Crystal	Functional	Remark	ΔH(298 K) of reaction [kJ mol⁻¹]
gas-phase reaction CrO2(NMe2)2 → CrO2H(NMe2) + MeN=CH2	CCSD(T)//PBE0-D3(BJ)	not checked against measurements	137.9